Computed values

A Cl atom (bonded to Si; one of 2 alike) of intact adsorbed SiCl2 on bare NiAl (110) substrate (adsorbate coverage of 1.08 per nm²) was studied in PBEsol ΔSCF on r2SCAN+rVV10 geometries (remark: not checked against measurements), where its core-level Cl 2p3/2 binding-energy shift (relative to Cl bonded to Si in gaseous SiCl2, after adding the adsorbate-free surface's work function) equals -2.39 eV.